Simulation summary

Crystal  Space group  System  Method  Remark  Result
Au1 Cl6 Cu1 K2  I4/mmm  +1.5% (001) biaxial strain  GGA-PBEsol  -  ΔE vs. the undeformed cell 1.430 meV per atom; average in-plane stress (σxx + σyy)/2 (tensile > 0) 0.828 GPa
wurtzite indium monoarsenide  -  shear strain of +2.25% between the [0001] and [11̄00] directions  r²SCAN  -  ΔE vs. the undeformed cell 1.042 meV per atom; shear stress component 0.521 GPa
ordered Ta₀.₂₅Nb₀.₇₅Fe₂  R3m  without spin polarization  LDA  doubtful: it includes the strain energy of another functional's geometry  energy relative to the ferromagnetically initialized state -155.7 meV per Fe atom
ZrTi3Se8  R-3m  -  rev-vdW-DF2  -  electronic DOS in a window of about ±0.4 eV centered on the Fermi energy 0.309 states/eV per atom